{"formula": "HgMg₃Se₄", "sg": "P4̄3m", "xc": "an optimally tuned hybrid with spin-orbit coupling", "calculated bandgap [eV]": 2.88}
{"formula": "NdAlTeO6", "sg": "P-31c", "xc": "r²SCAN", "formation enthalpy [eV atom⁻¹]": -2.56}